Calculated properties

Formula & Symmetry & System & Functional & Remark & Result \\
\hline
Si2Te3 & C2/c & - & strained cells' levels (r2SCAN, without spin-orbit coupling) & - & electron deformation potential 1.0 eV \\
cubic MnSn$_{4}$ & Im$\bar{3}$m & - & DFT (r2SCAN) & - & G-modulus 30 GPa; modulus of elasticity in tension 75 GPa \\
monoclinic Tl$_{4}$Ca$_{3}$O$_{9}$ & C2/m & - & r2SCAN+rVV10 & - & E$_{form}$ -1.8 eV atom⁻¹ \\
tetragonal ZnSiSe$_{3}$ & I$\bar{4}$2d & - & r2SCAN+rVV10 & - & average volume per atom 24 Å^3/atom \\
SrAuHg4 & P-6 & (11-20) surface & DFT (r2SCAN) & - & surface energy 0.4 J/m2 \\
tetragonal ZrSiO & P4/nmm & - & DFT (r2SCAN) & - & E$_{form}$ -1.9 eV atom⁻¹ \\
monoclinic RbCoMnO$_{4}$ & P2$_{1}$/m & temperature: 300 & r2SCAN+U & - & four-phonon scattering fraction for heat-carrying modes at room temperature from the Boltzmann transport equation with r2SCAN+U 7.0 %; Λ$_{50}$ (r2SCAN+U phonon BTE, 300 K) 28.6 nm \\
TiNi4Be8 & I4/mmm & - & DFT (r2SCAN) & - & G-modulus 51 GPa; modulus of elasticity in tension 140 GPa \\
rhombohedral YAuO$_{2}$ & R$\bar{3}$m & - & r2SCANh & - & computed bandgap 3.6 eV \\
rhombohedral LiVCl$_{6}$(10$\bar{1}$4) surface & R$\bar{3}$ & - & r2SCAN+rVV10 & may be polar & surface energy 0.2 J/m2 \\
monoclinic La$_{3}$AsO$_{3}$ & C2/c & temperature: 300 & Boltzmann equation in PET-MAD, on a structure that the potential relaxed and DFT didn't & - & relative coherence contribution to the lattice thermal conductivity at room temperature (BTE, machine-learned potential) 9.48 %; four-phonon scattering fraction for heat-carrying phonons at room temperature (BTE, MLIP) 5.1 %; phonon mean free path at 50% cumulative lattice thermal conductivity at room temperature (BTE, machine-learning potential) 37.5 nm; κ$_{lat}$ (a axis, 300 K, MLIP-BTE) 2.83 W/(m·K); b-axis lattice thermal conductivity at room temperature (machine-learned interatomic potential, phonon BTE) 5.73 W/(m·K); c-axis phonon thermal conductivity κ$_{ph}$ at room temperature (Boltzmann transport equation, MLFF) 6.17 W/(m·K) \\
ScMgAl2 & P42/mmc & - & r2SCAN+rVV10 & - & bulk modulus B 76 GPa \\
monoclinic AgCuO$_{2}$(11$\bar{1}$) surface & P2$_{1}$/c & - & DFT (r2SCAN) & - & vacuum work function 6.2 eV \\
cubic K$_{3}$AuO & Pm$\bar{3}$m & - & DFT (r2SCAN) & - & E$_{form}$ -0.8 eV atom⁻¹ \\
ZnAlNOF6 & C2/m & - & r2SCAN+rVV10 & - & computed bandgap 1.9 eV \\
cubic Cs$_{4}$B$_{6}$Sb$_{11}$ & F23 & - & hybrid DFT (HSE06) & - & average volume per atom 37 Å^3/atom \\
rhombohedral AcSbO$_{3}$ & R3c & - & DFT (r2SCAN) & - & E$_{form}$ -2.5 eV atom⁻¹ \\
triclinic Rb$_{3}$ReO$_{5}$ & P$\bar{1}$ & gap: HSE06, wavelength: 589, thickness: 500 & r2SCAN with independent particles and HSE06's gap, where absorption reaches 1 per μm & - & absorption onset (α = 1 μm⁻¹) 4.49 eV \\
monoclinic MnFeF$_{5}$ & C2/c & - & r2SCAN+U & - & wavenumber of the lowest optical phonon at the Γ point 48 cm⁻¹ \\
trigonal In$_{4}$GaAl$_{3}$Te$_{8}$I$_{4}$Br$_{4}$ & P3m1 & - & r2SCAN+rVV10 with independent particles and HSE06's gap, at long wavelengths & - & independent-particle birefringence Δn in the long-wavelength limit 0.043; zero-frequency IPA refractive index n(0) 2.41 \\
Zr6NbN8 & Fm-3m & - & DFT (r2SCAN) & - & average volume per atom 12 Å^3/atom \\
Sb4As2Te3 & P-3m1 & - & r2SCAN+D4 & - & ⟨ε$_{2}$^inter⟩ (λ = 800–2500 nm) 42.5 \\
orthorhombic Nb$_{3}$C(100) surface & Pmmn & - & DFT (r2SCAN) & - & vacuum work function 4.4 eV \\
tetragonal CeTiO$_{4}$ & I4$_{1}$/amd & - & r2SCAN+U & - & mass density 4.95 g/cm³; formation energy ΔE$_{cp}$ relative to the most competing phases 92 meV per atom \\
B1 CaPo & - & temperature: 300, bands: hse06, carriers: electrons, doping: 19 & r2SCAN's bands fitted to HSE06's (with spin-orbit coupling) & - & E$_{CBM}$ − E$_{VBM}$ of the bands used (HSE06+SOC) 1.21 eV \\
orthorhombic SmCuO$_{3}$ & Pnma & - & r2SCAN+U & - & G-modulus 62 GPa; modulus of elasticity in tension 160 GPa \\
hexagonal ScNb$_{3}$Se$_{6}$ & P6$_{3}$22 & - & r2SCAN+rVV10 & - & G-modulus 56 GPa; modulus of elasticity in tension 136 GPa \\
cubic LaAc$_{3}$Al$_{4}$O$_{12}$ & Im$\bar{3}$m & temperature: 300, grain: 20 & Boltzmann equation in PET-MAD, on a structure that the potential relaxed and DFT didn't & - & four-phonon scattering fraction for heat-carrying phonons at room temperature (BTE, MLIP) 5.0 %; phonon mean free path at 50% cumulative lattice thermal conductivity at room temperature (BTE, machine-learning potential) 40.6 nm; κ$_{lat}$ (a axis, 300 K, MLIP-BTE) 12.87 W/(m·K); b-axis lattice thermal conductivity at room temperature (machine-learned interatomic potential, phonon BTE) 12.87 W/(m·K); c-axis phonon thermal conductivity κ$_{ph}$ at room temperature (Boltzmann transport equation, MLFF) 12.87 W/(m·K); mean LTC in 20 nm grains at room temperature from Boltzmann transport calculations using a machine-learned force field 6.15 W/(m·K) \\
tetragonal CaMnPH & P4/nmm & - & DFT (r2SCAN) & - & computed bandgap 0.6 eV \\
Ti2PoO6 & P-1 & - & hybrid DFT (HSE06) & - & E$_{form}$ -2.5 eV atom⁻¹ \\
orthorhombic CaPt$_{3}$O$_{6}$ & Cmmm & temperature: 300 & Boltzmann equation in PET-MAD, on a structure that the potential relaxed and DFT didn't & - & relative coherence contribution to the lattice thermal conductivity at room temperature (BTE, machine-learned potential) 0.00 %; four-phonon scattering fraction for heat-carrying phonons at room temperature (BTE, MLIP) 5.0 %; phonon mean free path at 50% cumulative lattice thermal conductivity at room temperature (BTE, machine-learning potential) 162.6 nm; κ$_{lat}$ (a axis, 300 K, MLIP-BTE) 44.65 W/(m·K); b-axis lattice thermal conductivity at room temperature (machine-learned interatomic potential, phonon BTE) 34.02 W/(m·K); c-axis phonon thermal conductivity κ$_{ph}$ at room temperature (Boltzmann transport equation, MLFF) 52.50 W/(m·K) \\
tetragonal TlSb$_{2}$O$_{6}$(213) surface & P4$_{2}$/mnm & - & DFT (r2SCAN) & - & surface energy 0.5 J/m2 \\